1. amorphous Si₃N₄ with surface densities of 4.3 NH₂ and 4.3 NH per nm², Co(CO)3(NO) adsorbed, in-plane cell area 1.16 nm², pressure of the gas 10 Pa: transition-state theory on ωB97M-V//r2SCAN+rVV10 (remark: not checked against measurements; its electronic state is in doubt; one patch of a glass that a learned potential made; the reference surface relaxed to a lower form; the slab has a lower form) log10 of the equilibrium fractional coverage by the intact molecule, ignoring reactions (250 °C) -8.0
2. α-cristobalite SiO₂(101) surface with 4.9 single silanol groups per nm², band of the Si-O stretch of OH bonded to Hf and Si (mixed with the motion of the slab's own bonds; one mode per cell) at the reacting site before the step O-HfCl3* + H2O → O-HfCl2(OH)* + HCl (earlier: HfCl4 binds at O-H and loses Cl as HCl), cell area 1.6 nm²: rev-vdW-DF2 (remark: not checked against measurements; less sure, as it couples to atoms that were held) infrared intensity (per cell, field normal to the surface) 37 km/mol